Simulation summary

compound & symmetry & system & functional & result \\
\hline
Ga$_{4}$In$_{4}$As$_{5}$Sb$_{3}$ & Amm2 & $\mathrm{Pb_{In}}$ defect (next to 3 As and 1 Sb), x_Pb = 12.5% & PBEsol & calculated gap between filled and empty levels 0.000 eV \\
Sn$_{9}$La$_{2}$Mg & P4/mmm & - & r²SCAN & density of states within about 0.4 eV of the Fermi level 0.468 states/eV per atom \\
BaCuSi & P213 & (001) surface, 9.8 Å film & HISS & calculated band gap 0.00 eV \\
Zn$_{5}$AuNi$_{6}$ & P2/m & (001) slab, 18.7 Å thin film & HSE06 & calculated band gap 0.00 eV \\